Calculated properties

Within PBEsol, the (210) surface of IrPt3Si2 [#115] is found to have a surface formation energy of 2.25 J m⁻².
Within r2SCAN, Y6AgAu2Al3O15 [#189] is found to have a ρ of 6.04 g/cm3 and an atomization energy per atom of 6.30 eV per atom.
Within r2SCAN, Na2PtSe2 [#36] is found to have a theoretical direct band gap of 1.65 eV and a theoretical Eg^SOC of 1.13 eV.
Within r2SCAN, Sc3Ag2Zn2 [C2/m] is found to have a ρ of 5.99 g/cm3, an atomization energy per atom of 3.23 eV per atom and a Fermi-level density of states of 0.704 per eV per atom.
Mg11CdZn12O24 [#164] was studied in DD-r2SCANH with spin-orbit coupling, where its theoretical electronic band gap equals 5.01 eV.
HfZnGa5 [#123] was studied in r2SCAN, where its V/N equals 17.4 A^3/atom.
Mg4W3O14 [#15] was studied in r2SCAN+U, where its E_f equals -2.42 eV per atom.
Within r2SCAN, KCu4S3 [P4/mmm] is found to have a shear elastic modulus of 21 GPa and a tensile modulus of 57 GPa.